We ran HSE06 on Zn-site Pb in rhombohedral indium gallium zinc oxide (ZnInGaO$_4$) (R3m) (with the pure elements as reservoirs) (remark: not checked against measurements) and found that its formation energy with Fermi level in mid gap is 1.53 eV, its most stable charge with Fermi level in mid gap is 2 e, its formation energy with Fermi level at valence band top (charge +2) is -1.50 eV, its formation energy with Fermi level at valence band top (charge +1) is 0.53 eV and its formation energy with Fermi level at valence band top (charge 0) is 2.75 eV.
When a native O interstitial adjacent to a native O interstitial in α-aluminum oxide (charge -2, atom: Al with 5 O at 1.79 to 1.88 Å, 1.8 Å from the defect) is calculated with r²SCAN, the Bader charge of Al (ground state) is 2.49 e and the change in the Bader charge of Al (from the perfect crystal) is -0.02 e.
We ran PBEsol + transition-state theory with r2SCAN vibrations on trigonal intermetallic Ni$_2$Al$_3$ (P$\bar{3}$m1) (stoichiometric crystal) (remark: the same calculation in r2SCAN missed its lab check on diffusion in compounds; leaves out a mechanism that could be faster; a lower path may exist) and found that its Arrhenius activation energy at 300 °C of the net-transport (not tracer) diffusivity of whole formula units (in the basal plane) is 3.21 eV, its log10 of the net-transport (not tracer) diffusivity of whole formula units in cm²/s at 100 °C (in the basal plane) is -44.9, its log10 of the net-transport (not tracer) diffusivity of whole formula units in cm²/s at 300 °C (in the basal plane) is -29.7 and its log10 of the net-transport (not tracer) diffusivity of whole formula units in cm²/s at 400 °C (in the basal plane) is -25.5.
We ran PBEsol on r2SCAN geometries on Ta-site Al in trigonal tantalum hemicarbide (Ta$_2$C) (P$\bar{3}$m1) (remark: not checked against measurements) and found that its solution energy (against bulk Al and bulk Ta) is 1.81 eV.
When O on N's site next to a vacancy of Ga in wurtzite GaN (P63mc) (charge +1, spin 3/2, about Cs symmetry) is calculated with r2SCAN on HSE06 geometries (remark: a state with opposed spins is lower; the ground state is unsure), the net spin on all the Ga atoms is -0.04 electrons, the net spin on all the N atoms is 3.03 electrons and the net spin on all the O atoms is 0.02 electrons.
We ran DD-PBE0 on r2SCAN geometries on an added molybdenum atom in amorphous SiOₓ at x = 1.5 (charge +1, Fermi level at mid-gap, mean over cells' lowest sites) (remark: not checked against measurements; the glass is a bond-switching model; the glass settled further in some cells; this method may prefer other sites) and found that its solution energy (against a free Mo atom) is -0.86 eV.
When the gas-phase reaction Mn(hfac)2 + H2O → Mn(OH)(hfac) + Hhfac (hfac: hexafluoroacetylacetonato) is calculated with ωB97M-V//PBE0-D3(BJ) (remark: not checked against measurements), the reaction enthalpy at 298 K is 125.0 kJ/mol, the Gibbs energy of reaction at 298 K and 1 bar is 107 kJ/mol, the Gibbs energy of reaction at 500 K and 1 bar is 93 kJ/mol and the Gibbs energy of reaction at 700 K and 1 bar is 78 kJ/mol.
When Al on Sc's site in ScAl (Pm-3m) is calculated with r2SCAN + dilute-defect thermodynamics (remark: not checked against measurements), the effective formation energy at low temperature (stoichiometric crystal) is 1.20 eV.
When interstitial H near the interface of SiO2 on Si(001) (model 3) (8.3 Å into the Si from interface 1, bonded to 2 Si at charge +1, bonded to 1 Si at charge -1) is calculated with HSE06 (remark: one site in one model), the net spin moment (charge state -1) is 0.00 μB, the length of the H atom's shortest bond, to Si (charge state -1) is 1.69 Å and the intrinsic atomic orbital (IAO) charge of the H atom (charge state -1) is -0.24 e.
We ran RPBE + dilute-defect thermodynamics on a native Mo interstitial in monoclinic intermetallic Al$_8$Mo$_3$ (C2/m) (having pushed one Al off its site, cell with β = 101°) (remark: not checked against measurements) and found that its effective formation energy at low temperature (stoichiometric crystal) is 5.16 eV.
We ran PBEsol on perovskite SrTiO3 with 1 Sc for Ti and 1 Nb for Ti in 4 formula units (lowest arrangement found, stress-free, space group P1) (remark: not checked against measurements) and found that its lowest zone-center optical phonon (20-atom cell, no LO-TO splitting) is 31 cm-1 and its highest zone-center optical phonon (20-atom cell, no LO-TO splitting) is 818 cm-1.
When the gas-phase reaction SbH2(OMe) → SbH3 + HCHO is calculated with transition-state theory on CCSD(T)//PBE0-D3(BJ) (remark: not checked against measurements), the log10 of the high-pressure rate constant in s⁻¹ (200 °C) is -14.0, the log10 of the high-pressure rate constant in s⁻¹ (300 °C) is -9.3 and the log10 of the high-pressure rate constant in s⁻¹ (400 °C) is -5.9.